First-principles data

Within hybrid DFT (HSE06), V_O-Ca_Zr in baddeleyite (zirconium dioxide) (charge -1, spin 1/2, on the O site with 3 Zr at a mean 2.09 Å, about C1 symmetry, nucleus: Zr with 6 O at 2.05 to 2.27 Å, 3.48 Å from the atom with the most spin) (remark: hardly checked against measurements for such a metal; much of the isotropic part may be the PAW potential's error; the isotropic part is numerically unsure by about 3 MHz; the orbital term is left out, and may be large; the isotropic part lacks core polarization) is found to have an isotropic ⁹¹Zr HFCC of -48.7 MHz.